DFT results

DD-PBE0 on HSE06 geometries run on 4H-silicon carbide, (Be_Si–S_C) defect complex, 4H polytype, charge +1, spin 1/2, on the hexagonal site of Si and the quasi-cubic site of C, about C1 symmetry, nucleus: C with 4 Si at 1.88 to 1.89 Å, 2.98 Å from the atom with the most spin finished: ¹³C isotropic hyperfine parameter a_iso = 6.69 MHz, dipolar ¹³C hyperfine coupling constant T (A∥ = a_iso + 2T) = 5.58 MHz, N↑ − N↓ in the atom's Voronoi cell = 0.050 electrons